{"formula": "cubic Al2La", "sg": "Fd-3m", "case": "substitutional Al on the La sublattice paired with a single La vacancy", "xc": "RPBE", "remark": "not checked against measurements", "binding energy (La vacancy and Al on La's site, energy cost of separating the pair) [eV]": -0.01}
{"formula": "Ge on Sn's site beside a vacancy of S in free-standing monolayer 1T-SnS2", "xc": "r2SCAN+rVV10", "remark": "not checked against measurements", "binding energy (neutral pair from neutral constituents, energy cost of separating the pair) [eV]": 0.38}
{"formula": "nitrogen-for-tellurium substitution paired with a neighbouring tellurium vacancy within the same tellurium sublayer of free-standing 1L 2H-MoTe2", "xc": "HSE06", "remark": "not checked against measurements", "binding energy (neutral pair from neutral constituents, energy cost of separating the pair) [eV]": 0.15}
{"formula": "Sn on In's site beside a vacancy of Se in free-standing monolayer InSe", "xc": "rev-vdW-DF2", "remark": "not checked against measurements", "binding energy (neutral pair from neutral constituents, energy cost of separating the pair) [eV]": 0.54}
{"formula": "cubic OsAl", "sg": "Pm-3m", "case": "substitutional Al on the Os sublattice paired with a single Os vacancy", "xc": "PBEsol", "remark": "not checked against measurements", "binding energy (Os vacancy and Al on Os's site, energy cost of separating the pair) [eV]": 0.16}
{"formula": "(N_S)_2 complex on adjacent sites across the thickness of a free-standing 2H-WS2 single layer", "xc": "rev-vdW-DF2", "remark": "not checked against measurements", "binding energy (neutral pair from neutral constituents, energy cost of separating the pair) [eV]": -0.11}
{"formula": "Nb on W's site beside N on Se's site in free-standing monolayer 2H-WSe2", "xc": "rev-vdW-DF2", "remark": "not checked against measurements", "binding energy (neutral pair from neutral constituents, energy cost of separating the pair) [eV]": 0.25}
{"formula": "tetragonal copper dialuminide", "sg": "I4/mcm", "case": "Cu–Al vacancy pair", "xc": "PBEsol", "remark": "not checked against measurements", "binding energy (Al vacancy and Cu vacancy, energy cost of separating the pair) [eV]": 0.06}
{"formula": "Cl substituting for S beside an empty S site in the other S sublayer of an unsupported 2H-MoS2 monolayer", "xc": "rev-vdW-DF2", "remark": "not checked against measurements", "binding energy (neutral pair from neutral constituents, energy cost of separating the pair) [eV]": 0.56}
{"formula": "cubic PdAl", "sg": "P213", "case": "substitutional Pd on the Al sublattice paired with a single Al vacancy", "xc": "RPBE", "remark": "not checked against measurements", "binding energy (Al vacancy and Pd on Al's site, energy cost of separating the pair) [eV]": 0.23}
{"formula": "hexagonal Zr4Al3", "sg": "P6/mmm", "case": "Zr–Al vacancy pair", "xc": "RPBE", "remark": "not checked against measurements", "binding energy (Al vacancy and Zr vacancy, energy cost of separating the pair) [eV]": 0.15}
{"formula": "cubic platinum dialuminide", "sg": "Fm-3m", "case": "Pt–Al vacancy pair", "xc": "RPBE", "remark": "not checked against measurements", "binding energy (Al vacancy and Pt vacancy, energy cost of separating the pair) [eV]": 0.30}
{"formula": "cubic lithium aluminide", "sg": "Fd-3m", "case": "native Al interstitial", "xc": "r2SCAN", "remark": "not checked against measurements; its lowest form is Al on Li's site plus Li interstitial", "binding energy (Al on Li's site and Li interstitial, energy cost of separating the pair) [eV]": 0.17}
{"formula": "tetragonal vanadium trialuminide", "sg": "I4/mmm", "case": "V–vacancy pair on the Al sublattice, D022 structure", "xc": "r2SCAN", "remark": "not checked against measurements; uses lower magnetic states in which it wasn't relaxed", "binding energy (Al vacancy and V on Al's site, energy cost of separating the pair) [eV]": 0.25}
{"formula": "orthorhombic Al3Ni", "sg": "Pnma", "case": "substitutional Ni on the Al sublattice paired with a single Al vacancy", "xc": "r2SCAN", "remark": "not checked against measurements; its lowest form is Ni vacancy plus 2 × Ni on Al's site", "binding energy (Ni vacancy and 2 × Ni on Al's site, energy cost of separating the pair) [eV]": 0.89}
{"formula": "W_Mo–H_ad complex in free-standing monolayer 2H-MoSe2", "xc": "r2SCAN+rVV10", "remark": "the same atoms are lower as another defect; not checked against measurements", "binding energy (neutral pair from neutral constituents, energy cost of separating the pair) [eV]": 0.00}
{"formula": "hexagonal Al5W", "sg": "P6322", "case": "substitutional W on the Al sublattice paired with a single Al vacancy", "xc": "r2SCAN", "remark": "not checked against measurements", "binding energy (Al vacancy and W on Al's site, energy cost of separating the pair) [eV]": 0.24}
{"formula": "Ni2Si", "sg": "Pnma", "case": "Si on Ni's site paired with one Ni vacancy", "xc": "r2SCAN", "remark": "not checked against measurements", "binding energy (Ni vacancy and Si on Ni's site, energy cost of separating the pair) [eV]": 0.27}
{"formula": "Ir on Pt's site beside a vacancy of S in free-standing monolayer 1T-PtS2", "xc": "r2SCAN+rVV10", "remark": "not checked against measurements", "binding energy (neutral pair from neutral constituents, energy cost of separating the pair) [eV]": 0.22}
{"formula": "a vacancy of Se beside a vacancy of Se in the same plane in free-standing monolayer 1T-PtSe2", "xc": "r2SCAN+rVV10", "remark": "depends on the cell's size; not checked against measurements", "binding energy (neutral pair from neutral constituents, energy cost of separating the pair) [eV]": -0.08}
{"formula": "orthorhombic zirconium disilicide", "sg": "Cmcm", "case": "substitutional Zr on the Si sublattice paired with a single Si vacancy", "xc": "r2SCAN", "remark": "not checked against measurements", "binding energy (Si vacancy and Zr on Si's site, energy cost of separating the pair) [eV]": 0.80}
{"formula": "tetragonal dihafnium silicide", "sg": "I4/mcm", "case": "substitutional Hf on the Si sublattice paired with a single Si vacancy", "xc": "r2SCAN", "remark": "not checked against measurements", "binding energy (Si vacancy and Hf on Si's site, energy cost of separating the pair) [eV]": 0.88}
{"formula": "trigonal Cu2Al3", "sg": "P-3m1", "case": "Cu–Al vacancy pair", "xc": "r2SCAN", "remark": "not checked against measurements; its lowest form is 2 × Cu vacancy plus Cu on Al's site", "binding energy (2 × Cu vacancy and Cu on Al's site, energy cost of separating the pair) [eV]": 0.21}
{"formula": "orthorhombic Rh2Si", "sg": "Pnma", "case": "substitutional Rh on the Si sublattice paired with a single Si vacancy", "xc": "PBEsol", "remark": "not checked against measurements", "binding energy (Si vacancy and Rh on Si's site, energy cost of separating the pair) [eV]": 0.10}
{"formula": "orthorhombic zirconium monosilicide", "sg": "Cmcm", "case": "substitutional Si on the Zr sublattice paired with a single Zr vacancy", "xc": "RPBE", "remark": "not checked against measurements", "binding energy (Zr vacancy and Si on Zr's site, energy cost of separating the pair) [eV]": 0.16}
{"formula": "orthorhombic hafnium disilicide", "sg": "Cmcm", "case": "Hf–Si vacancy pair", "xc": "RPBE", "remark": "not checked against measurements", "binding energy (Si vacancy and Hf vacancy, energy cost of separating the pair) [eV]": -0.33}
{"formula": "cross-layer V_Se–V_Se divacancy in free-standing monolayer 1T-HfSe2", "xc": "r2SCAN+rVV10", "remark": "depends on the cell's size; not checked against measurements", "binding energy (neutral pair from neutral constituents, energy cost of separating the pair) [eV]": -0.49}
{"formula": "cubic nickel monoaluminide", "sg": "Pm-3m", "case": "substitutional Al on the Ni sublattice paired with a single Ni vacancy", "xc": "PBEsol", "remark": "not checked against measurements", "binding energy (Ni vacancy and Al on Ni's site, energy cost of separating the pair) [eV]": 0.07}
{"formula": "cubic rhodium aluminide", "sg": "Pm-3m", "case": "Rh–Al vacancy pair", "xc": "RPBE", "remark": "not checked against measurements", "binding energy (Al vacancy and Rh vacancy, energy cost of separating the pair) [eV]": -0.20}
{"formula": "orthorhombic ZrAl", "sg": "Cmcm", "case": "substitutional Al on the Zr sublattice paired with a single Zr vacancy", "xc": "PBEsol", "remark": "not checked against measurements; its lowest form is Al vacancy plus 2 × Al on Zr's site", "binding energy (Al vacancy and 2 × Al on Zr's site, energy cost of separating the pair) [eV]": 0.84}
{"formula": "Al3Zr", "sg": "I4/mmm", "case": "Zr on Al's site paired with one Al vacancy, D023 structure", "xc": "RPBE", "remark": "not checked against measurements", "binding energy (Al vacancy and Zr on Al's site, energy cost of separating the pair) [eV]": 0.12}
{"formula": "cubic Al2Sc", "sg": "Fd-3m", "case": "substitutional Al on the Sc sublattice paired with a single Sc vacancy", "xc": "r2SCAN", "remark": "not checked against measurements", "binding energy (Sc vacancy and Al on Sc's site, energy cost of separating the pair) [eV]": -0.07}